DFT results

Y4TiSb5 in Pmmn by r2SCAN+rVV10 => ΔH_f -1.22 eV per atom
Ti2WO6 in Pmn21 by r2SCAN+U => ΔH_f -2.85 eV per atom